formula & system & method & remark & s contribution to the local spin moment in the PAW sphere [electrons] & n$_p$↑ − n$_p$↓ within the atomic PAW sphere [electrons] & net spin of d character in the atom's projector augmented-wave sphere [electrons] \\
\hline
amorphous InGaZnO4 (cooled at 270 K/ps) & Zn atom (neighbours O at 1.90, 2.01 and 2.06 Å; nearest metal Ga at 2.78 Å; 1.9 Å from the defect) at an O vacancy (charge +1; the missing O was bonded to 1 In and 3 Zn; nearest metals In at 1.6 Å, Zn at 1.9 Å, Zn at 2.3 Å, Zn at 2.4 Å and Ga at 3.6 Å) & HSE06 on r2SCAN geometries & a learned potential made the glass; this form is never the stable one in HSE06 & 0.032 & 0.034 & 0.006 \\